Simulation summary

Calculations on a Si vacancy with added H near the interface of SiO2 on the polar faces of 4H-SiC (3.2 Å into the 4H-SiC from its (0001) silicon-face interface with SiO2 (interface 1)) with DFT-HSE06 (remark: one site in one model; this method missed its lab check) yield an isotropic C-13 hyperfine parameter of the atom with the largest spin population, charge -2 of 107.7 MHz.